At the r²SCAN+rVV10 level, monoclinic C6H6N2O2 (space group #14) shows a mean Bader effective charge Q_B of C of 0.56 e, a mean Bader effective charge Q_B of H of 0.32 e, a mean Bader effective charge Q_B of O of -1.27 e and a mean Bader effective charge Q_B of N of -1.37 e. At the r²SCAN+rVV10 level, orthorhombic FrFe2Se3 (space group #63) shows a n(Fe 3d) per atom summed over filled states of 6.4, an iron 3d band centre (filled states only, valence band top at zero) of -3.07 eV, a n(Se 4p) per atom summed over filled states of 4.8 and a selenium 4p band centre (filled states only, valence band top at zero) of -2.46 eV. According to r²SCAN+U, monoclinic Ba2NdMoO6 (space group #12) has an effective electron mass in the b direction of 0.70 m₀ and an a-axis electron effective mass of 0.71 m₀. According to r²SCAN+rVV10, SrLaAuSe3 (space group Cmcm) has a shear modulus G of 14.4 GPa, an elastic modulus of 39.4 GPa, a Poisson ratio of 0.37, a density ρ of 6.82 g/cm³, a hydrostatic bulk modulus of 49.6 GPa and a universal anisotropy index A^U of 15.